Computed values

According to DFT-r2SCAN, a (110) film of Ra (about 11 Å thick) has a DOS within ~0.2 eV of EF of 0.915 states/eV per atom.

At the DFT-PBEsol level, monoclinic Ta3W3C5 [Cm, monoclinic] shows a formation energy per atom of -0.30 eV atom⁻¹.

According to PBE0, tetragonal ordered Al0.5Ga0.5P [P-4m2, tetragonal] (remark: doubtful: it includes the strain energy of another functional's geometry) has a mixing energy relative to AlP and GaP in the F-43m structure of 2.690 meV atom⁻¹.

At the DFT-PBE level, a Bi-on-Ti substitution (Bi_Ti) in rhombohedral PbLa2TiO6 [R-3, rhombohedral] (substituted fraction x = 1/4) (remark: doubtful) shows a total magnetic moment per cell of 0.407 μ_B and a largest atomic spin magnetic moment of 0.044 μ_B.

At the DFT (LDA) level, Cs2CdCl2F2 [I4/mmm] (remark: doubtful: it includes the strain energy of another functional's geometry) shows a mixing energy relative to Cs2CdCl4 and Cs2CdF4 in the I4/mmm structure of 85.58 meV atom⁻¹.

At the optB88-vdW level, a two-dimensional (2D) nanosheet of rhombohedral GeBiSbTe4 [R3m, rhombohedral] (1-layer slab) (remark: doubtful) shows an electron affinity χ of 4.54 eV.

According to RPBE, the (010) surface of GaAl5P2As4 [Cm] (12.0 Å film) has an ionization potential of 5.14 eV.

At the DFT (LDA) level, a Bi-on-Sn substitution (Bi_Sn) in triclinic Pb2SnSe3 [P-1, triclinic] (substituted fraction x = 1/4) shows a cell length a of 4.225 Å, a unit-cell edge length b of 7.433 Å, a unit-cell parameter c of 11.15 Å, a mean distance between the dopant and its 6 nearest neighbours of 2.954 Å and an atomic volume change ΔΩ/Ω0 of 1.148 %.